Formula & Symmetry & System & Method & Result \\
\hline
MgTe$_6$O$_{13}$ & R-3, No. 148 & gap: HSE06 & the Bethe-Salpeter equation (on r2SCAN's bands) & binding energy of the lowest singlet exciton by the Bethe-Salpeter equation 0.513 eV; height of the first bright exciton above the lowest singlet 40 meV; separation of the lowest singlet from the first that isn't dark 40 meV; total oscillator strength of the first bright exciton 2.61 per nm³; best-polarised oscillator strength of the first bright exciton 3.9 per nm³; height of the lowest singlet exciton above the lowest triplet 264.4 meV \\
TiSnO$_4$ & Cmmm, No. 65 & - & DFT-r2SCAN & shear modulus 109 GPa; Young's modulus 280 GPa \\
Ca$_5$Lu$_2$O$_8$ & Immm, No. 71 & - & DFT-r2SCAN & volume 14.3 Å³/atom \\
PdAu$_{10}$ZnTl$_6$As$_4$P$_8$ & Pm, No. 6 & - & DFT (LDA) & magnetic moment 0.00 μB/atom \\
AlHSiO$_4$ & P2/m, No. 10 & - & DFT-r2SCAN & formation energy -2.58 eV/atom \\
BaRh$_5$Sb$_3$ & Cmcm, No. 63 & elements: metals & r2SCAN+rVV10 & energy of the cheapest swap of two unlike atoms 2.61 eV \\
layered perovskite Sr2RuO4 & I4/mmm & (001) surface & DFT-r2SCAN & adsorption energy of whole H2 in r2SCAN -0.17 eV \\
La$_3$Si$_4$ & Immm, No. 71 & - & DFT-r2SCAN & shear modulus 49 GPa; Young's modulus 121 GPa \\
Zn$_5$Te$_4$Se & P3m1, No. 156 & neutral Zn vacancy defect & r2SCAN+rVV10 & change of the net moment by a vacancy 0.00 μB \\
Ti$_8$Ru$_{13}$Ge$_7$ & R3m, No. 160 & neutral Ti vacancy defect & DFT-r2SCAN & change of the net moment by a vacancy -3.83 μB \\
ScHf$_2$IrGe$_2$ & Cmcm, No. 63 & - & DFT-r2SCAN & density 11.03 g/cm³; energy above competing phases 27 meV/atom; cohesive energy 6.15 eV/atom; states at Fermi level 0.50 per eV per atom \\
CaAu(BF$_4$)F$_6$ & R-3, No. 148 & - & r2SCAN+rVV10 & barrier to sliding 1.17 meV/Å²; barrier to sliding, at the harder gap if there are two 1.17 meV/Å² \\